Formula & Space group & Case & Theory & Remark & ⁹¹Zr dipolar hyperfine term T (A∥ = a$_{iso}$ + 2T) [MHz] \\
\hline
monoclinic ZrO2 & P21/c & F on O's site next to Nb on Zr's site, charge +1, spin 1/2, on the O site with 3 Zr at a mean 2.09 Å, about C1 symmetry, nucleus: Zr with 7 O at 2.05 to 2.31 Å, 3.5 Å from the atom with the most spin & DD-PBE0 on HSE06 geometries & hardly checked against measurements for such a metal; the isotropic part lacks core polarization & -0.39 \\
HfZrO4 & Pc & Al on Hf's site next to Al on Hf's site, polar orthorhombic phase, Hf and Zr in alternate (001) planes, charge -1, spin 1/2, about C1 symmetry, nucleus: Zr with 7 O at 2.05 to 2.35 Å, 3.52 Å from the atom with the most spin & HSE & this charge is never the stable one; the isotropic part lacks core polarization & -0.33 \\